{"compound": "CaMgPt2Al", "space_group": "I-4m2, No. 119", "method": "DFT (r2SCAN)", "imaginary part of the interband dielectric function at 3 eV": 9.0, "imaginary part of the interband dielectric function at 5 eV": 4.3}
{"compound": "BiSb", "space_group": "R3m, No. 160", "method": "r2SCAN+rVV10", "imaginary part of the interband dielectric function at 0.5 eV": 86, "imaginary part of the interband dielectric function at 0.75 eV": 85, "imaginary part of the interband dielectric function at 1 eV": 73, "imaginary part of the interband dielectric function at 1.25 eV": 68, "imaginary part of the interband dielectric function at 1.5 eV": 61, "imaginary part of the interband dielectric function at 2 eV": 54}
{"compound": "MgNi6Sn6", "space_group": "P6/mmm, No. 191", "method": "DFT (r2SCAN)", "imaginary part of the interband dielectric function at 3 eV": 15, "imaginary part of the interband dielectric function at 5 eV": 11}
{"compound": "Ba3Mg2Ag4Zn2", "space_group": "P-3m1, No. 164", "method": "DFT (r2SCAN)", "imaginary part of the interband dielectric function at 3 eV": 3.3, "imaginary part of the interband dielectric function at 5 eV": 2.4}
{"compound": "Ni2Sb3Te", "space_group": "Pm, No. 6", "method": "DFT (r2SCAN)", "imaginary part of the interband dielectric function at 3 eV": 18, "imaginary part of the interband dielectric function at 5 eV": 6.8}
{"compound": "LaSnGe", "space_group": "Cmcm", "method": "DFT (r2SCAN)", "imaginary part of the interband dielectric function at 3 eV": 15, "imaginary part of the interband dielectric function at 5 eV": 8.0}
{"compound": "Y2Co2B2C", "space_group": "C2/m", "method": "DFT (r2SCAN)", "imaginary part of the interband dielectric function at 3 eV": 12, "imaginary part of the interband dielectric function at 5 eV": 7.2}
{"compound": "SrHf2S4", "space_group": "Cmcm, No. 63", "method": "DFT (r2SCAN)", "imaginary part of the interband dielectric function at 3 eV": 3.2, "imaginary part of the interband dielectric function at 5 eV": 6.6}
{"compound": "Au3In2Sn", "space_group": "P21/m, No. 11", "method": "DFT (r2SCAN)", "imaginary part of the interband dielectric function at 3 eV": 4.9, "imaginary part of the interband dielectric function at 5 eV": 3.5}
{"compound": "TiV2Cr", "space_group": "P4/mmm, No. 123", "method": "DFT (r2SCAN)", "imaginary part of the interband dielectric function at 3 eV": 26, "imaginary part of the interband dielectric function at 5 eV": 7.8}
{"compound": "LaScAu2Ga2", "space_group": "P-3m1, No. 164", "method": "DFT (r2SCAN)", "imaginary part of the interband dielectric function at 0.5 eV": 15, "imaginary part of the interband dielectric function at 0.75 eV": 26, "imaginary part of the interband dielectric function at 1 eV": 26, "imaginary part of the interband dielectric function at 1.25 eV": 30, "imaginary part of the interband dielectric function at 1.5 eV": 24, "imaginary part of the interband dielectric function at 2 eV": 16}
{"compound": "V4Cr3Ni", "space_group": "Pmmm, No. 47", "method": "DFT (r2SCAN)", "imaginary part of the interband dielectric function at 0.5 eV": 53, "imaginary part of the interband dielectric function at 0.75 eV": 36, "imaginary part of the interband dielectric function at 1 eV": 30, "imaginary part of the interband dielectric function at 1.25 eV": 27, "imaginary part of the interband dielectric function at 1.5 eV": 26, "imaginary part of the interband dielectric function at 2 eV": 24}
{"compound": "La2TiRh3Ge4", "space_group": "P-4m2", "method": "DFT (r2SCAN)", "imaginary part of the interband dielectric function at 3 eV": 10, "imaginary part of the interband dielectric function at 5 eV": 8.6}
{"compound": "Au3InGaSb", "space_group": "P21/m", "method": "DFT (r2SCAN)", "imaginary part of the interband dielectric function at 3 eV": 9.4, "imaginary part of the interband dielectric function at 5 eV": 4.5}
{"compound": "MgHf2Zr", "space_group": "P4mm, No. 99", "method": "DFT (r2SCAN)", "imaginary part of the interband dielectric function at 0.5 eV": 48, "imaginary part of the interband dielectric function at 0.75 eV": 40, "imaginary part of the interband dielectric function at 1 eV": 41, "imaginary part of the interband dielectric function at 1.25 eV": 36, "imaginary part of the interband dielectric function at 1.5 eV": 34, "imaginary part of the interband dielectric function at 2 eV": 22}
{"compound": "ordered SrPt2Sb1.5As0.5", "space_group": "P-4m2, No. 115", "method": "DFT (r2SCAN)", "imaginary part of the interband dielectric function at 3 eV": 7.8, "imaginary part of the interband dielectric function at 5 eV": 7.8}